First-principles data

Tc on Zr's site in monoclinic ZrO2 (P21/c) (net spin 1 μB at charge -4 and 0 μB at charge -5) was studied in r²SCAN (remark: one charge is never the lowest (negative U); this method missed its lab check), where its (−4/−5) transition level above the valence band equals 3.97 eV and its (−4/−5) transition level below the conduction band equals 0.18 eV.
A nearest-neighbor Be_Si–Be_Si pair in 4H-carborundum (in its lowest form at each charge) was studied in HSE06 (remark: not checked against measurements), where its acceptor ionization energy (0/−1) equals 0.31 eV, its d(ET − EV)/dp, 0/-1 level equals 2 meV/GPa and its rate of change with pressure of EC − ET for the (0/-1) level equals 1 meV/GPa.
free-standing 2H-WS2 monolayer with Zr at the S site was studied in dielectric-dependent range-separated hybrid r²SCAN (remark: such values missed their lab check), where its (+1/0) donor level above the valence band equals 0.60 eV, its donor ionization energy (+1/0) equals 2.33 eV, its (+1/0) transition level referenced to vacuum equals -5.83 eV, its acceptor ionization energy (0/−1) equals 2.96 eV, its (0/−1) acceptor level below the conduction band equals -0.04 eV and its (0/-1) transition level referenced to vacuum equals -3.47 eV.
A nearest-neighbor P_Si–Y_Zr pair in zircon-type ZrSiO4 (in its lowest form at each charge) was studied in DD-r²SCAN (remark: the pair may not be bound; its two charges lie on unlike sites or axes; not checked against measurements), where its (0/−2) transition level above the valence band equals 6.77 eV, its d(ET − EV)/dp, 0/-2 level equals 23 meV/GPa and its rate of change with pressure of EC − ET for the (0/-2) level equals 4 meV/GPa.
Within DD-PBE0 on r²SCAN geometries, an extra Ni atom in organosilicate glass (SiCOH) with one methyl group to each Si (mean over cells' lowest sites) (remark: not checked against measurements; the glass is a bond-switching model) is found to have a (+2/+1) double donor level above the valence band of 3.27 eV and a (+1/−1) transition level above the valence band of 6.58 eV.
Within r²SCAN, Ge_Mg in magnesium monoxide (net spin 0 μB at charge +2 and 1 μB at charge +1) (remark: one charge is never the lowest (negative U); this method missed its lab check) is found to have a (+2/+1) double donor level above the valence band of 3.61 eV and a (+2/+1) double donor level below the conduction band of 2.08 eV.
Within HSE06, Pt_Zn in MgZnO2 (Pmc2_1) (an ordered alloy) (remark: spin-orbit coupling matters here, and is left out; less sure for a partly filled d or f shell; a charge may not be stable; the host's gap may be too narrow) is found to have a (−1/−2) double acceptor level above the valence band of 3.74 eV and a (−1/−2) double acceptor level below the conduction band of 0.13 eV.
Ge on Si's site next to Se on Si's site in diamond cubic Si (Fd-3m) (net spin 0 μB at charge +2 and 1 μB at charge +1) was studied in HSE06, where its (+2/+1) double donor level above the valence band equals 0.56 eV and its (+2/+1) double donor level below the conduction band equals 0.58 eV.